First-principles data

The (11-24) surface of Ca12NiCu11As12 (P-62m) was studied in r²SCAN, where its adsorption energy of whole CH4 in r2SCAN equals -0.18 eV.
Within r²SCAN, TiSr3O5 (101) (No. 130) is found to have an adsorption energy of whole CH4 in r2SCAN of -0.23 eV.
The (114) surface of RuIn15Sb16 (I-4m2) was studied in r²SCAN, where its adsorption energy of whole CH4 in r2SCAN equals -0.18 eV.
Within r²SCAN, Al8ZnPt4Ni6Ti (0001) (No. 187) is found to have an adsorption energy of whole CH4 in r2SCAN of -0.16 eV.